Within transition-state theory on RPBE with r2SCAN+rVV10's prefactor, Ta_1 on Cu(100) (remark: the same calculation in r2SCAN+rVV10 missed its lab check on barriers; functionals disagree on its spin; the prefactor is assumed, and may be tenfold off) is found to have an exchange rate per path with a surface atom at 25 °C of 130000 s⁻¹, an exchange rate per path with a surface atom at 100 °C of 3.7e+06 s⁻¹, an exchange rate per path with a surface atom at 250 °C of 1.7e+08 s⁻¹ and an exchange rate per path with a surface atom at 400 °C of 1.4e+09 s⁻¹.